DFT results

Calculations on TaNbN2 (space group P-6m2) with PET-OMAD-S (machine-learned potential) yield a shear modulus (VRH average) of 178.7 GPa, a Young's modulus E in the Hill approximation of 448.7 GPa, a C11 of 525.9 GPa, a C12 of 202.8 GPa, a C13 of 188.4 GPa and a C33 of 536.3 GPa.

Calculations on rhombohedral CdZn4S5 (space group R3m) with SevenNet-l3i5+D3(BJ) (machine-learned potential) yield a shear modulus (VRH average) of 24.52 GPa, a Young's modulus E in the Hill approximation of 66.12 GPa, a C11 of 111.3 GPa, a C12 of 53.88 GPa, a C13 of 48.72 GPa and a C33 of 129.0 GPa.

With PBE+D3(BJ), we obtain for cubic CsPbF3 a shear modulus (VRH average) of 17.83 GPa, a Young's modulus E in the Hill approximation of 46.70 GPa, a C11 of 86.11 GPa, a C12 of 18.30 GPa and a C44 of 11.25 GPa.

With r²SCAN+D3(BJ), we obtain for trigonal LuCu2InO4 (space group P-3m1) a shear modulus (VRH average) of 38.29 GPa, a Young's modulus E in the Hill approximation of 105.3 GPa, a C11 of 197.6 GPa, a C12 of 76.68 GPa and a C13 of 108.1 GPa.

With MEAM (force field), we obtain for orthorhombic Co5Pd (space group Amm2) a shear modulus (VRH average) of 102.9 GPa, a Young's modulus E in the Hill approximation of 269.6 GPa, a Poisson's ratio (Voigt–Reuss–Hill average) of 0.310, a polycrystalline longitudinal elastic wave velocity v_l of 6.325 km/s, a polycrystalline transverse sound velocity of 3.318 km/s and a Debye temperature (elastic) of 484.2 K.

Calculations on rhombohedral Zr4Pt3NiGe4 (space group R3m) with MACE-MPA-0 (machine-learned potential) yield a shear modulus (VRH average) of 57.28 GPa, a Young's modulus E in the Hill approximation of 153.9 GPa, a C11 of 245.1 GPa, a C12 of 126.7 GPa, a C13 of 116.4 GPa and a C33 of 263.5 GPa.

With SevenNet-l3i5 (machine-learned potential), we obtain for CaLaPd4As4 (space group C2/m) a shear modulus (VRH average) of 11.99 GPa, a Young's modulus E in the Hill approximation of 34.51 GPa, a Poisson's ratio (Voigt–Reuss–Hill average) of 0.439, a polycrystalline longitudinal elastic wave velocity v_l of 3.803 km/s, a polycrystalline transverse sound velocity of 1.255 km/s and a Debye temperature (elastic) of 157.4 K.

With PET-MAD-S 1.6+D3(BJ) (machine-learned potential), we obtain for hexagonal Ga4Se3S (space group P-6m2) a shear modulus (VRH average) of 21.28 GPa, a Young's modulus E in the Hill approximation of 53.29 GPa, a highest phonon frequency at q = 0 for the cell used in the calculation of 339.6 cm⁻¹ and a total energy minus that of the P3m1 configuration in which 17% of pairs are unlike of -0.250 meV/atom.

Calculations on PtAuIn4 (space group R-3m) with SevenNet-l3i5 (machine-learned potential) yield a shear modulus (VRH average) of 13.34 GPa, a Young's modulus E in the Hill approximation of 37.62 GPa, a C11 of 91.35 GPa, a C12 of 62.87 GPa, a C13 of 59.84 GPa and a C33 of 82.36 GPa.

Calculations on hexagonal GeSi4C7 (space group P-6) with PET-MAD-S 1.6+D3(BJ) (machine-learned potential) (remark: doubtful: it relaxed to a cell whose proportions differ from the given one's by over 8%) yield a shear modulus (VRH average) of 56.96 GPa, a Young's modulus E in the Hill approximation of 143.7 GPa, a C11 of 569.5 GPa, a C12 of 209.8 GPa, a C13 of -7.46 GPa and a C33 of 31.25 GPa.

Calculations on Sc2GaAlO6 (space group Cm) with SevenNet-0 (machine-learned potential) yield a shear modulus (VRH average) of 58.57 GPa, a Young's modulus E in the Hill approximation of 151.8 GPa, a Poisson's ratio (Voigt–Reuss–Hill average) of 0.296, a polycrystalline longitudinal elastic wave velocity v_l of 7.014 km/s, a polycrystalline transverse sound velocity of 3.776 km/s and a Debye temperature (elastic) of 557.3 K.

Calculations on rhombohedral CsGeCl3 (at the lattice parameters of CsGeBr3) with MACE-MPA-0 (machine-learned potential) yield a shear modulus (VRH average) of 3.43 GPa, a Young's modulus E in the Hill approximation of 8.47 GPa, a C11 of 10.34 GPa, a C12 of 2.69 GPa, a C13 of 3.28 GPa and a C33 of 9.09 GPa.

Calculations on L10 PdNi (space group P4/mmm) with EAM (force field) yield a shear modulus (VRH average) of 49.44 GPa, a Young's modulus E in the Hill approximation of 134.1 GPa, a C11 of 227.1 GPa, a C12 of 94.85 GPa, a C13 of 140.9 GPa and a C33 of 188.5 GPa.

Calculations on SrBr2 (space group Fm-3m) (on the lattice of SrCl2) with PBEsol yield a shear modulus (VRH average) of 15.23 GPa, a Young's modulus E in the Hill approximation of 42.35 GPa, a C11 of 108.8 GPa, a C12 of 42.59 GPa and a C44 of 8.51 GPa.

Calculations on antiperovskite Ca3PbO (space group Pm-3m) with PBEsol (remark: doubtful) yield a shear modulus (VRH average) of 44.11 GPa, a Young's modulus E in the Hill approximation of 105.4 GPa, a C11 of 102.9 GPa, a C12 of 34.74 GPa, a C44 of 52.44 GPa and a Poisson's ratio (Voigt–Reuss–Hill average) of 0.194.

With MACE-MPA-0 (machine-learned potential), we obtain for cubic Sb2Sn2O7 (space group Fd-3m) a shear modulus (VRH average) of 73.60 GPa, a Young's modulus E in the Hill approximation of 189.6 GPa, a C11 of 258.2 GPa, a C12 of 94.95 GPa, a C44 of 68.69 GPa and a Poisson's ratio (Voigt–Reuss–Hill average) of 0.288.